gas-phase dissociative electron attachment e⁻ + NiMe2(cod) → NiMe(cod) + CH3⁻, cod: 1,5-cyclooctadiene / PBE0-D3(BJ)//ωB97X-D3(BJ) (remark: not checked against measurements) / thermochemical threshold energy at 0 K: 1.72 eV
gaseous W(O)H, name: hydridooxotungsten / G0W0@ωB97X-D3(BJ)//ωB97X-D3(BJ) (remark: not checked against measurements) / binding energy of occupied level 7 (counted from the highest, with levels of like energy grouped): 13.4 eV / binding energy of occupied level 8 (counted from the highest, with levels of like energy grouped): 13.7 eV / binding energy of occupied level 9 (counted from the highest, with levels of like energy grouped): 28.3 eV
disilicon dinitride oxide (Si2N2O) [Cmc21, orthorhombic], interstitial hydrogen atom next to a nitrogen-on-oxygen antisite defect, in its lowest form at each charge / HSEsol (remark: not checked against measurements) / relaxation volume (charge +1, Fermi level at the valence band top): -1.3 Å³ / relaxation volume (charge +1, Fermi level at the conduction band bottom): 8.1 Å³
H2O(a) → OH(a) + H(a) on Rh(211) precovered with 1.7 hexafluoroacetylacetonato ligands/nm², 1.78 nm² cell, hfac: hexafluoroacetylacetonate / RPBE//rev-vdW-DF2 (remark: the layer has a lower arrangement that the search missed; counts from the reactant's rearranged layer; the search may have missed a lower arrangement of the layer; any barrier to entering the layer is left out) / energy of the transition state relative to the gas-phase reactant: 0.59 eV
clean wurtzite ZnO(10-10), Cl atom (in ClMoO2; bonded to Mo, and to Zn of the surface) of reacted MoO2Cl2 (split into ClMoO2 (on O and Zn) and Cl (on Zn)), coverage 0.75 per nm² / PBEsol ΔSCF on r2SCAN+rVV10 geometries (remark: its lab check passed, but had no case like this; other products may be lower) / core-level Cl 2p3/2 binding energy (from the vacuum level of the adsorbate-free surface, calibrated to one measured line): 203.86 eV
α-cristobalite SiO2(101) with 4.9 single silanols per nm², band of the Si-O stretch of O bonded to Ru and Si (mixed with the Si-O stretch of OH bonded to Si; one mode per cell) at the reacting site after the step O-Ru(C5H5)* + HCOOH → O-Ru(O2CH)* + CpH (earlier: RuCp2 binds at O-H and loses Cp as CpH), 1.6 nm² cell / r2SCAN+rVV10 (remark: the product may have lower forms) / mean length of the stretching bonds: 1.614 Å / Cartesian force constant between the bond's two atoms (along the bond): 26.5 eV/Å² / share of the named motion in the band: 61 %
zinc-blende gallium monoarsenide [F-43m, cubic], arsenic self-interstitial, net spin 0 μB at charge +1 and 1 μB at charge 0, in a metastable form at charge 0 / DD-r2SCAN + one-dimensional multiphonon theory with HSE06 coupling (remark: one vibration describes it poorly; other routes probably dominate; such values missed their lab check badly, and real capture can be far faster) / direct multiphonon capture cross-section at 300 K (electron capture at charge +1): 1.5e-16 cm²
RhCl(CO)2 + Ga(CH3)3 → Rh(CH3)(CO)2 + Ga(CH3)2Cl (gas-phase ligand exchange) / collision-limit rate theory on PW6B95-D3(BJ)//ωB97X-D3(BJ) (remark: not checked against measurements; no saddle was found, and the real rate may be far lower; the pair may be trapped as a complex) / log10 of an upper bound on the rate constant in cm³ molecule⁻¹ s⁻¹ (100 °C, high-pressure limit): -9.6 / log10 of an upper bound on the rate constant in cm³ molecule⁻¹ s⁻¹ (200 °C, high-pressure limit): -9.5 / log10 of an upper bound on the rate constant in cm³ molecule⁻¹ s⁻¹ (300 °C, high-pressure limit): -9.5 / log10 of an upper bound on the rate constant in cm³ molecule⁻¹ s⁻¹ (400 °C, high-pressure limit): -9.5
TaN(001)–amorphous HfO2–TaN(001) junction with O added at an areal density of 4.8 nm⁻², Hf atom (bonded to 5 O at 2.00 to 2.29 Å and 1 N at 2.12 Å; bonded to the added N; 3.5 Å into the amorphous HfO2 from the electrode's outer plane) at interstitial N (1.6 Å into the amorphous HfO2 from the electrode's outer plane) in a stack / PBEsol ΔSCF on r2SCAN geometries (remark: atoms' shifts narrowly missed their lab check; one small model of the interface; the stack has a lower, rebuilt form; includes a wider rearrangement of the stack; the oxide's binding energies are probably too high) / difference of the Hf 4f binding energy from that of gaseous HfF4 (the solid's counted from the Fermi level, and the gas's from the vacuum level): -8.38 eV
amorphous In-Zn oxide (In:Zn = 1:1), O atom (neighbours Zn at 1.93 Å (which has 4 O), In at 2.03 Å (4 O), Zn at 2.05 Å (5 O), Zn at 2.08 Å (4 O); 2.42 Å from the defect) at an O vacancy (charge +2; the missing O was bonded to 2 In and 2 Zn; nearest metals In at 2.4 Å, In at 2.7 Å, Zn at 2.7 Å, Zn at 2.7 Å and Zn at 2.7 Å) / r2SCAN ΔSCF (remark: not checked against measurements; a learned potential made the glass; without the cell's charged background, about 0.2 eV higher per unit of positive charge) / core-level O 1s binding-energy shift (relative to its element's mean in the defect-free film): 0.70 eV
amine-functionalized monoclinic HfO2(001) (3.8 bridging NH2 per nm², 3.8 bridging OH per nm²), band of the symmetric N-H stretch of NH2 bonded to two Hf (one mode per cell) at the reacting site before the step N-H* + SiMe3(NMe2) → N-SiMe3* + HNMe2, 1.1 nm² cell / GGA-PBEsol (remark: such values missed their lab check in r2SCAN+rVV10) / harmonic wavenumber: 3397 cm-1
gaseous Zr(vinyl)Cl3, name: trichloro(vinyl)zirconium / binary-encounter-Bethe (BEB) theory on G0W0 levels//ωB97X-D3(BJ) (remark: not checked against measurements) / total electron-impact ionization cross section at 100 eV: 18.8 Å² / total electron-impact ionization cross section at 200 eV: 14.5 Å² / total electron-impact ionization cross section at 500 eV: 8.38 Å² / total electron-impact ionization cross section at 1000 eV: 5.04 Å²